Calculated properties

Formula	Symmetry	System	Method	Remark	Result
Zn2Pt2Ti(001) surface	No. 12	t_film = 13.3 Å	r²SCAN	-	mean density of states in a window of roughly ±0.2 eV centred on E_F 0.375 states/eV per atom
ordered Mn2Ga0.5Al2.5(010) surface	No. 12	t_film = 7.9 Å	HSE06	-	mean density of states in a window of roughly ±0.2 eV centred on E_F 0.378 states/eV per atom; electron spin polarization in an energy window around E_F -21.53 %; highest spin magnetic moment among all atomic sites 4.094 Bohr magnetons
RhV4(001) surface	No. 12	t_film = 10.5 Å	r²SCAN	-	mean density of states in a window of roughly ±0.2 eV centred on E_F 1.076 states/eV per atom
NiHf4Ge	No. 97	-	r²SCAN	-	mean density of states in a window of roughly ±0.2 eV centred on E_F 1.090 states/eV per atom
MoV2Nb(110) surface	No. 123	t_film = 8.7 Å	r2SCAN+SOC	-	mean density of states in a window of roughly ±0.2 eV centred on E_F 1.125 states/eV per atom
Rh2B	-	(001) film, about 8 Å thick, with Au for the outermost Rh	r²SCAN	-	mean density of states in a window of roughly ±0.2 eV centred on E_F 0.464 states/eV per atom
Zn6AgPt5(010) surface	No. 65	t_film = 18.0 Å	r²SCAN	-	mean density of states in a window of roughly ±0.2 eV centred on E_F 0.275 states/eV per atom
Al3Rh2Nb(110) surface	No. 123	t_film = 8.3 Å	HSE06	-	mean density of states in a window of roughly ±0.2 eV centred on E_F 0.469 states/eV per atom
Ni2SeTe2	P-1	(001) surface, 5.0 Å film	GGA-PBEsol	-	mean density of states in a window of roughly ±0.2 eV centred on E_F 0.924 states/eV per atom
Zn2Fe(001) surface	No. 63	t_film = 12.6 Å	HSE06	-	mean density of states in a window of roughly ±0.2 eV centred on E_F 0.319 states/eV per atom; electron spin polarization in an energy window around E_F -21.60 %; highest spin magnetic moment among all atomic sites 3.045 Bohr magnetons
WCrB2	I41md	-	GGA-PBEsol	-	mean density of states in a window of roughly ±0.2 eV centred on E_F 0.463 states/eV per atom
Sc2PTe2	R-3m	sheet, 1 layer	LDA	-	mean density of states in a window of roughly ±0.2 eV centred on E_F 0.522 states/eV per atom
Cu5Ta(110) surface	No. 123	t_film = 5.7 Å	GGA-PBEsol	doubtful	mean density of states in a window of roughly ±0.2 eV centred on E_F 0.502 states/eV per atom
Ti2PdSi2	P4/mbm	(100) surface, 12.4 Å film	GGA-PBEsol	-	mean density of states in a window of roughly ±0.2 eV centred on E_F 0.735 states/eV per atom
Mo4W5(100) surface	No. 12	t_film = 9.4 Å	r²SCAN	-	mean density of states in a window of roughly ±0.2 eV centred on E_F 1.037 states/eV per atom
Ta4N5	-	(100) thin film, thickness ≈ 14 Å	HSE06	-	mean density of states in a window of roughly ±0.2 eV centred on E_F 0.219 states/eV per atom
WCo	R-3m	(11-20) surface, 6.7 Å film	optB88-vdW	-	mean density of states in a window of roughly ±0.2 eV centred on E_F 1.312 states/eV per atom; electron spin polarization in an energy window around E_F -13.05 %; highest spin magnetic moment among all atomic sites 0.889 Bohr magnetons
Au2Al	Pnma	(001) surface, 13.3 Å film	GGA-PBEsol	-	mean density of states in a window of roughly ±0.2 eV centred on E_F 0.322 states/eV per atom
Ni4InSn6	I-42m	(001) surface, 14.1 Å film	GGA-PBEsol	-	mean density of states in a window of roughly ±0.2 eV centred on E_F 0.476 states/eV per atom
CuAu2Sr(10-10) surface	No. 166	t_film = 3.8 Å	GGA-PBEsol	doubtful	mean density of states in a window of roughly ±0.2 eV centred on E_F 0.545 states/eV per atom
Sc2RhZn	Fm-3m	(110) surface, 4.6 Å film	GGA-PBEsol	-	mean density of states in a window of roughly ±0.2 eV centred on E_F 1.088 states/eV per atom
Sn2V(101) surface	No. 140	t_film = 4.1 Å	HSE06	-	mean density of states in a window of roughly ±0.2 eV centred on E_F 0.369 states/eV per atom
MoTaSe4	No. 51	freestanding sheet, 3 ML	r2SCAN+rVV10+SOC	-	mean density of states in a window of roughly ±0.2 eV centred on E_F 0.513 states/eV per atom
CuNiPd(110) surface	No. 107	t_film = 7.5 Å	HSE06	doubtful: the cells may be in different spin or electronic states, so their differences needn't come from the stated change	mean density of states in a window of roughly ±0.2 eV centred on E_F 0.250 states/eV per atom; electron spin polarization in an energy window around E_F -12.90 %; highest spin magnetic moment among all atomic sites 1.023 Bohr magnetons